DFT results

[RPBE on rescaled rev-vdW-DF2 geometries] single Zr_Si defect in the first atomic layer of Co/Si-terminated CoSi(100) (remark: the same calculation in rev-vdW-DF2 missed its lab check on pure metals): segregation energy relative to the equivalent site 4.4 Å below the surface (negative if this site is favored) = -1.30 eV
[r2SCAN+rVV10 on rescaled rev-vdW-DF2 geometries] I in place of one Si atom 2.6 Å below the Si/Ti-terminated Ti5Si3(0001) surface (remark: the same calculation in rev-vdW-DF2 missed its lab check on pure metals; the slab may have a lower magnetic state; reference state: run without spin, though it may be magnetic): segregation energy relative to the equivalent site 5.1 Å below the surface (negative if this site is favored) = -0.04 eV
[PBEsol on rescaled r2SCAN geometries (VASP)] Ge [P63/mmc], O on Ge's site at the I3 (T2) stacking fault on (0001), charge 0 (remark: not checked against measurements): segregation energy at the site closest to the fault plane (negative = bound) = 0.084 eV, segregation energy at the lowest-energy site near the fault (negative = bound) = 0.074 eV
[RPBE on r2SCAN geometries] Os [P6₃/mmc, no. 194], Cr substituting for Os at the I2 intrinsic stacking fault on (0001) (remark: not checked against measurements; the guest's magnetic state differs between sites; this method finds another magnetic state): segregation energy at the site closest to the fault plane (negative = bound) = 0.085 eV
[PBEsol on rescaled r2SCAN geometries (VASP)] C [Fd-3m, no. 227], O substituting for C at an intrinsic stacking fault (ISF) on (111), net charge 0 e (remark: not checked against measurements): segregation energy at the site closest to the fault plane (negative = bound) = -0.370 eV
[PBEsol on rescaled r2SCAN geometries (VASP)] SiC [P6₃mc, no. 186], H_i at the (0001) quadruple Shockley-type stacking fault (4,4), 4H polytype, Zhdanov stacking sequence running towards the silicon face, in the +1 charge state (remark: not checked against measurements; a relaxation didn't converge; uncertain by about 0.01 eV from the potential step across the fault): fault segregation energy, minimum-energy site near the middle of the polar fault, negative for attraction, relative to the guest's lower-energy side = 0.067 eV
[PBEsol on rescaled r2SCAN geometries (VASP)] Au [Fm-3m, no. 225], Be replacing Au at the coherent twin interface with (111) twin plane (remark: not checked against measurements; a lower structure may be missing): segregation energy at the site closest to the fault plane (negative = bound) = 0.009 eV, segregation energy at the lowest-energy site near the fault (negative = bound) = 0.012 eV
[RPBE on rescaled rev-vdW-DF2 geometries] Nb in place of one Co atom 1.9 Å below the Co/Si-terminated CoSi2(110) surface, Nb relaxes off the site (remark: the same calculation in rev-vdW-DF2 missed its lab check on pure metals; reference state: metastable, as the impurity lies lower away from the site): segregation energy relative to the equivalent site 3.8 Å below the surface (negative if this site is favored) = -0.56 eV